Calculations on the loss of one H atom from adsorbed CH3CH2CH2CH2 to the Ru(10-11) surface, leaving CH3CH2CHCH2* and H* with harmonic transition-state theory on r²SCAN+rVV10//rev-vdW-DF2 (remark: the same calculation in rev-vdW-DF2 missed its lab check on barriers) yield a log10(kf/s⁻¹) at 200 °C of 11.8, a log10(kf/s⁻¹) at 300 °C of 12.0, a log10(kf/s⁻¹) at 400 °C of 12.2 and a lg(k_rev/s⁻¹) at 300 °C, site-normalised, unit coverages of 6.5.

Calculations on the reaction CH3CH2C(O)CCHC* + O* → CH3CHC(O)CCHC* + OH* on Mo(110) with harmonic transition-state theory on RPBE//rev-vdW-DF2 yield a log10 of the forward reaction rate per site in s⁻¹ at unit coverages and 200 °C of -0.8, a log10 of the forward reaction rate per site in s⁻¹ at unit coverages and 300 °C of 1.5, a log10 of the forward reaction rate per site in s⁻¹ at unit coverages and 400 °C of 3.2 and a lg(k_rev/s⁻¹) at 300 °C, site-normalised, unit coverages of 11.3.

Calculations on the reaction Ir(acac)3* + O* → Ir(CH3C(O)CC(CH3)O)(acac)2* + OH* on Ir(111) precovered with 5.0 O per nm² (1.61 nm² cell, acac: acetylacetonate) with harmonic transition-state theory on RPBE//rev-vdW-DF2 (remark: the barrier may be too high, as the path starts above the reactants' lowest state; may be too fast, as any rise to the separated fragments isn't counted) yield a log10 of the forward reaction rate per site in s⁻¹ at unit coverages and 200 °C of 9.5, a log10 of the forward reaction rate per site in s⁻¹ at unit coverages and 300 °C of 10.2 and a log10 of the forward reaction rate per site in s⁻¹ at unit coverages and 400 °C of 10.8.

Calculations on the reaction CH2C(O)CHC(CH2)O* → CH2C(O)CHC(CH)O* + H* on Rh(111) precovered with 6.0 O per nm² (1.01 nm² cell) with harmonic transition-state theory on r²SCAN+rVV10//rev-vdW-DF2 (remark: the same calculation in rev-vdW-DF2 missed its lab check on clean surfaces' barriers; the slab's lower magnetic state isn't used) yield a log10(kf/s⁻¹) at 200 °C of -0.4, a log10(kf/s⁻¹) at 300 °C of 2.1, a log10(kf/s⁻¹) at 400 °C of 3.9 and a lg(k_rev/s⁻¹) at 300 °C, site-normalised, unit coverages of 10.7.